Computed values

potassium thallium tantalum telluride K2TlTaTe4 in I-4
functional: r²SCAN+rVV10
hole mass (in the ab plane): 3.3 m_e
hole mass (along c): 3.4 m_e

iron(III) titanate in C2/c
functional: r²SCAN+U
hole mass (at 14° from c): 1.2 m_e
hole mass (along b): 4.0 m_e
hole mass (at 14° from the normal to the bc plane): 6.8 m_e

LiTaO3 in P-1
functional: DFT (r2SCAN)
hole mass (at 12° from b): 0.99 m_e
hole mass (at 23° from a): 2.3 m_e
hole mass (normal to the ab plane): 12 m_e

calcium bismuth antimonide Ca3BiSb in Pmmn
functional: r²SCAN+rVV10
hole mass (along b): 0.15 m_e
hole mass (along c): 0.74 m_e
hole mass (along a): 1.3 m_e

potassium zinc indium bromide KZnInBr4 in P2_1/m
functional: r²SCAN+rVV10
hole mass (at 3° from the normal to the ab plane): 1.1 m_e
hole mass (along b): 1.1 m_e
hole mass (at 3° from a): 2.2 m_e

ordered Na0.5Li0.5NO3 in C2/c
functional: DFT (r2SCAN)
hole mass (along b): 4.6 m_e
hole mass (at 4° from [101]): 12 m_e

La-Nb-Ni-Sn compound LaNbNi2Sn2 in Pmn2_1
functional: DFT (r2SCAN)
hole mass (along c): 0.56 m_e
hole mass (along a): 1.3 m_e
hole mass (along b): 5.4 m_e

C16H18NO3P in P-1
functional: r²SCAN+rVV10
hole mass (along a): 7.4 m_e

Cd3GeCl8 in R-3m
functional: r²SCAN+rVV10
hole mass (in the ab plane): 2.7 m_e
hole mass (along c): 3.3 m_e

Na2PdH4 in I4/mmm
functional: DFT (r2SCAN)
hole mass (in the ab plane): 9.5 m_e
hole mass (along c): 0.88 m_e

sodium zinc gallium fluoride Na2ZnGaF8 in Cmmm
functional: DFT (r2SCAN)
hole mass (along b): 9.3 m_e
hole mass (along c): 14 m_e
hole mass (along a): 22 m_e

barium hexachloroplatinate(IV) in R-3m
functional: r²SCAN+rVV10
hole mass (in the ab plane): 2.0 m_e
hole mass (along c): 9.1 m_e

WNBr3 in P-1
functional: r²SCAN+rVV10
hole mass (at 13° from b): 2.2 m_e
hole mass (at 22° from [011]): 7.6 m_e
hole mass (at 10° from the normal to the bc plane): 12 m_e

C10H2F4 in P21/c
functional: r²SCAN+rVV10
hole mass (along b): 3.4 m_e
hole mass (at 20° from c): 3.5 m_e
hole mass (at 17° from [101]): 5.8 m_e

germanium(IV) oxide in I4_1/amd
functional: DFT (r2SCAN)
hole mass (in the ab plane): 2.2 m_e
hole mass (along c): 6.7 m_e

Sr2CoWO6 in C2/m
functional: r²SCAN+U
hole mass (at 8° from a): 3.1 m_e
hole mass (along b): 4.1 m_e
hole mass (at 8° from the normal to the ab plane): 22 m_e

strontium cobalt vanadate in I4_1cd
functional: r²SCAN+U
hole mass (in the ab plane): 21 m_e
hole mass (along c): 8.7 m_e

Cs2CePu2Se6 in C2/m
functional: r²SCAN+rVV10
hole mass (along b): 34 m_e
hole mass (along a): 40 m_e

C10H12Br2O4 in P2_1/c
functional: r²SCAN+rVV10
hole mass (along b): 11 m_e
hole mass (along c): 20 m_e

Ti4O7 in P1
functional: r²SCAN+U
hole mass (at 38° from the normal to the ac plane): 16 m_e
hole mass (at 13° from c): 26 m_e

ordered Ge0.75Si0.25 in P-4m2
functional: DFT (r2SCAN)
hole mass (in the ab plane): 0.24 m_e
hole mass (along c): 0.26 m_e

C14H18Cu2N2O14 in P-1
functional: r²SCAN+rVV10
hole mass (at 18° from [1−10]): 16 m_e

C2H4N2O2 in P2_1/c
functional: r²SCAN+rVV10
hole mass (at 2° from c): 2.0 m_e
hole mass (along b): 7.6 m_e
hole mass (at 2° from the normal to the bc plane): 14 m_e

CuPO4 in P2_1/c
functional: DFT (r2SCAN)
hole mass (along b): 1.9 m_e
hole mass (at 17° from the normal to the bc plane): 2.8 m_e
hole mass (at 17° from c): 5.4 m_e